First-principles data

Calculations on Sn2HfTe6 (space group C2/m) with rVV10 yield a crystal density of 6.654 g/cm3, an average distance from each atom to its closest neighbor of 2.982 Å, a lattice parameter along the a axis of 14.54 Å, a unit cell dimension b of 4.125 Å, a lattice constant c of 9.946 Å and a lattice angle β of the conventional cell of 98.64 degrees.

With hybrid DFT (HSE06), we obtain for rhombohedral Al3 As3 In2 P2 (space group R3m) (at 4.5 GPa) a theoretical lowest direct bandgap of 2.566 eV.

With r2SCAN+D3(BJ)+SOC, we obtain for monoclinic Cd1 Cu2 S3 Se1 Sn1 (space group Cm) (remark: doubtful: the gap is so narrow that the bands may be inverted) an orientationally averaged effective hole mass (harmonic average) of 0.188 m₀.

Calculations on rhombohedral Pb1 Se2 Sn1 (space group R3m) with revPBE0 yield a theoretical lowest direct bandgap of 2.062 eV.

Calculations on triclinic La1 Mo2 O12 Y5 (space group P1) with DFT-PBEsol yield an atomic volume of 14.1 Å^3/atom.

Calculations on orthorhombic Cd1 Pb4 Te5 (space group Immm) with DFT-PBEsol yield an atomic volume of 32.1 Å^3/atom.

Calculations on orthorhombic La3 Zn2 (space group Immm) with rev-vdW-DF2 (remark: doubtful: it includes the strain energy of another functional's geometry) yield an enthalpy of formation of -0.20 eV per atom.

With hybrid DFT (HSE06), we obtain for hexagonal Ge1 Sn1 (space group P6$_{3}$mc) (+1% uniaxial strain along [0001], other dimensions held) a mean density of states in a window of roughly ±0.2 eV centred on E$_{F}$ of 0.007 states/eV per atom.

With r2SCAN+D3(BJ), we obtain for monoclinic S8 Sn1 Ti2 Zr1 (space group P2/m) a lattice parameter along the a axis of 6.146 Å, a unit cell dimension b of 3.545 Å, a lattice constant c of 11.63 Å, a crystal density of 3.684 g/cm3, an average distance from each atom to its closest neighbor of 2.490 Å and a lattice angle β of the conventional cell of 90.75 degrees.

Calculations on cubic Hf1 Ti1 Zn2 (space group Fm$\bar{3}$m) with vdW-DF3-opt1 yield an enthalpy of formation of -0.22 eV per atom.

Calculations on orthorhombic Ba1 Cu3 O4 (space group Cmmm) (+1.5% uniaxial strain along [001]) with DFT-PBEsol yield a lowest Γ-point phonon frequency excluding acoustic modes (imaginary reported as negative) of 100.8 cm-1.

With DFT-PBEsol, we obtain for NbV2Au3 (space group P4/mmm) a resistivity–mean free path product in the basal plane of 5.354 10⁻¹⁶ Ω m², a ρ$_{0λ}$ along c of 14.66 10⁻¹⁶ Ω m², a VRH Poisson's ratio of 0.339, a longitudinal sound velocity v$_{l}$ (polycrystalline) of 4.606 km s⁻¹, a polycrystalline shear wave velocity of 2.274 km s⁻¹ and a θ$_{D}$ from elastic constants of 304.4 K.

Calculations on trigonal Cd5 Hg1 Se4 Te2 (space group P3m1) with DFT (r2SCAN) (remark: without LO-TO splitting) yield a highest phonon wavenumber at q = 0 (without LO–TO splitting) of 193 cm-1.

Calculations on orthorhombic Hg2 In1 K1 Se4 (space group I222) with vdW-DF3-opt2 yield an atomic volume of 30.4 Å^3/atom.

Calculations on hexagonal B8 Hf1 V3 (space group P6/mmm) with TM yield a mean density of states in a window of roughly ±0.4 eV centred on E$_{F}$ of 0.345 states/eV per atom.

With MACE-MPA-0 (machine-learned potential), we obtain for rhombohedral Cd4 Mg3 S5 Se2 (space group R3m) an atomic volume of 26.1 Å^3/atom.

With hybrid DFT (HSE06), we obtain for ScVO4 (space group Cmcm) an effective mass of electrons of 1.05 m₀.

With hybrid DFT (HSE06), we obtain for Ta3Pb (space group Cmmm) (remark: doubtful) an atomic volume of 19.0 Å^3/atom.

Calculations on tetragonal Pb2 S1 Se1 (space group I$\bar{4}$2d) with DFT-PBEsol (remark: doubtful) yield an orientationally averaged effective hole mass (harmonic average) of 0.556 m₀.

With PET-OMat-S (machine-learned potential), we obtain for L12 TiCo$_{3}$ (space group Pm$\bar{3}$m) (-1.2% biaxial strain in the (110) plane) (remark: without LO-TO splitting) a highest phonon wavenumber at q = 0 (without LO–TO splitting) of 302 cm-1.

Calculations on monoclinic Cd6 S5 Te1 (space group Cm) with DFT (r2SCAN) yield a lowest Γ-point phonon frequency excluding acoustic modes (imaginary reported as negative) of 28.29 cm-1.

With LAK, we obtain for trigonal Al2 As1 In2 Sb3 (space group P3m1) an enthalpy of formation of -0.30 eV per atom.

Calculations on rhombohedral magnesium germanium nitride (space group R3m) (+0.5% uniaxial strain along [0001]) with r2SCAN50 yield an atomic volume of 11.5 Å^3/atom.

With DFT (r2SCAN), we obtain for orthorhombic Ga4 Hf1 Pt2 Zr1 (space group Amm2) an atomic volume of 16.7 Å^3/atom.